Calculated properties

| crystal | symmetry | system | functional | remark | result |
|---|---|---|---|---|---|
| LiInS2 (lithium thioindate) | #33 | (100) slab, film 3.4 angstroms in thickness | PET-OMat-S (machine-learned potential) | - | surface energy γ 0.35 J/m^2 |
| Ga2GeTe(110) slab | #122 | film 12.6 angstroms in thickness | HSE06 | - | nearest-neighbor distance averaged over all atoms 2.515 Å; film thickness t from the outermost nuclear positions 11.51 Å; shortest nearest-neighbor distance 2.438 Å |
| Ti3TaIn2C2 | P3m1 | - | r2SCAN+SOC | - | calculated VBM–CBM gap 0.00 eV |
| AgCuNi4 | #2 | - | LDA | - | N(E) within ~0.4 eV of EF 1.501 states/eV per atom; spin polarisation near the Fermi level -45.67 %; largest single-site spin moment (m_max) 0.444 Bohr magnetons |
| Ga3BN3P(11-20) slab | #156 | film 7.9 angstroms in thickness | HSE06 | - | calculated VBM–CBM gap 1.89 eV |
| NbTaZnSr3O9 | #156 | - | MACE-MPA-0+D3(BJ) (machine-learned potential) | - | average volume per atom 13.2 Å^3/atom |
| LaPtGe3 | P2/m | (100) surface, 17.0 Å film | HSE06 | - | calculated VBM–CBM gap 0.00 eV |
| BiIr2Ca5 | #69 | - | r2SCAN | - | N(E) within ~0.4 eV of EF 0.414 states/eV per atom |
| CuP2O4H4 | #14 | point defect V(O)^{0} (site 2 of 2), 44-atom cell, μi = μi(pure element) | r2SCAN+D4 | doubtful: it includes the strain energy of another functional's geometry | formation energy 3.71 eV |
| Al3Pd4Hf(11-20) slab | #166 | film 4.4 angstroms in thickness | PBEsol | - | surface energy γ 1.48 J/m^2 |
| Rh23MoTi8 | #123 | - | r2SCAN | - | unit-cell edge length a 7.703 Å; unit cell dimension c 7.581 Å |
| SnLaMg | #129 | - | PBEsol | - | N(E) within ~0.2 eV of EF 0.875 states/eV per atom; Voigt–Reuss–Hill shear modulus 29.30 GPa; E_Hill 74.78 GPa; C11 99.08 GPa; C12 33.73 GPa; C13 39.58 GPa |
| double perovskite PtZnLa2O6 | - | - | PBEsol | - | average volume per atom 12.4 Å^3/atom |
| Pu4SO3F4 | I-42m | - | PBEsol+U | doubtful: it includes the strain energy of another functional's geometry | formation energy referenced to the P4/nmm phases of PuOF and PuSF 46.26 meV per atom |
| Zr2N | #141 | point defect O(N), substituted fraction x = 1/10 | PBEsol | - | N(E) within ~0.4 eV of EF 0.455 states/eV per atom |
| Y6PAs5 | #12 | point defect V(As)^{0} (site 3 of 3), 36-atom cell, μi = μi(pure element) | r2SCAN+D3(BJ)-ATM | - | formation energy 3.81 eV |
| PbCsI2Br | #36 | - | PBEsol | - | incompressibility 16 GPa |
| Au4LaLi3 | #12 | - | PBEsol | - | average volume per atom 18.3 Å^3/atom |
| PdPtFe3Mn(110) slab | #25 | film 4.3 angstroms in thickness | PBEsol | - | magnetic moment 2.21 μ_B/atom |
| C11b AlCr2 | - | point defect Si(Cr), substituted fraction x = 1/18 | SCAN+rVV10 | doubtful: it includes the strain energy of another functional's geometry | substitutional energy 0.22 eV |
| CoMnGe | #194 | vanadium atom occupying a Mn lattice site, with 16.7% vanadium | PBEsol | doubtful | unit-cell edge length a 4.030 Å; unit cell dimension c 5.027 Å; average distance from the dopant site to its 14 nearest neighbors 2.629 Å; ΔV_atom/V_atom 0.614 % |
| MoHf2O6 | #12 | - | HSE06 | - | largest single-site spin moment (m_max) 1.791 Bohr magnetons |
| Cu7Ag | - | (100)-oriented film, ≈7-Å-thick layer | mBEEF | doubtful | electron work function 4.43 eV |
| Ti3PbO7 | #11 | point defect Ge(Pb), substituted fraction x = 1/4 | r2SCAN+rVV10 | doubtful: the cell isn't fully relaxed | substitutional energy 0.82 eV |